First-principles data

HSE06+D3(BJ) run on C9H3BCl4F2N2 [P-1] (remark: doubtful) finished: mean electron effective mass = 3.20 m_e
rVV10 run on HfSn3SSe7 [P3m1] finished: mean electron effective mass = 0.45 m_e
PBEsol+D3 run on CH6N4O4 [P2_1/c, No. 14] (remark: doubtful) finished: mean electron effective mass = 4.93 m_e
hybrid DFT (HSE06) run on zinc metasilicate (ZnSiO3) [R-3c, No. 167] finished: mean electron effective mass = 0.34 m_e
mBEEF run on CsNa2SbSe4 [I-42m], +0.8% uniaxial strain along [100] finished: mean electron effective mass = 1.06 m_e
hybrid DFT (HSE06) run on Cs2SF2Br4 [I4/mmm, No. 139] finished: mean electron effective mass = 0.73 m_e
TPSS run on AgP3O8 [C2/m, No. 12] finished: mean electron effective mass = 0.57 m_e
DFT (PBEsol) run on Y2S2Se [C2, No. 5] finished: mean electron effective mass = 0.43 m_e
r2SCAN+D3(BJ) run on C2H7N3O2 [P-1, No. 2], -2.4% (010) biaxial strain finished: mean electron effective mass = 3.25 m_e
r2SCAN+D3(BJ) run on As4Se2S3 [C2/c, No. 15], -3.6% strain along [100], no Poisson relaxation finished: mean electron effective mass = 0.54 m_e
DFT (PBEsol) run on Mg2Pb3S3Se2 [Imm2, No. 44], under 2 GPa pressure finished: mean electron effective mass = 0.24 m_e
DFT (LDA) run on elemental selenium (Se) [C222_1, No. 20] (remark: doubtful: it relaxed to a cell whose proportions differ from the given one's by over 8%) finished: mean electron effective mass = 0.85 m_e
r2SCAN+D3(BJ) run on C4H6O2 [Fdd2, No. 43], under 2 GPa pressure finished: mean electron effective mass = 1.73 m_e
DFT (PBEsol) run on Y3TaO7 [Cmcm, No. 63] (remark: doubtful) finished: mean electron effective mass = 0.96 m_e
DFT (PBEsol) run on Sc2GeS4 [C2/m, No. 12] (remark: doubtful) finished: mean electron effective mass = 0.76 m_e
DFT (PBEsol) run on Ag2TiS2Te [Cmc2_1, No. 36] finished: mean electron effective mass = 1.21 m_e
DFT (r2SCAN) run on PbCdTe2 [P3m1] finished: mean electron effective mass = 0.33 m_e
DFT (r2SCAN) run on Ag5FCl4 [I4/mmm, No. 139] finished: mean electron effective mass = 0.32 m_e
rev-vdW-DF2 run on NbCl5 [P63/mmc] (remark: doubtful) finished: mean electron effective mass = 3.58 m_e
DFT (PBEsol) run on Sr2CuAuO4 [C2/m, No. 12] (remark: doubtful: two programs disagree under PBEsol) finished: mean electron effective mass = 0.64 m_e
vdW-DF run on KCdGeO3F [P-6m2, No. 187] finished: mean electron effective mass = 0.31 m_e
DFT (PBEsol) run on Pb3Ge5Se2Te6 [Cm, No. 8], uniaxial [100] strain of +1% (remark: doubtful: the gap is so narrow that the bands may be inverted) finished: mean electron effective mass = 0.22 m_e
rVV10 run on C6N6Se3 [P2_1/m, No. 11] finished: mean electron effective mass = 1.48 m_e
LMBJ run on Mg2PbSe2Te [Cmc2_1, No. 36], constrained to the Mg2CdSe2Te lattice finished: mean electron effective mass = 0.61 m_e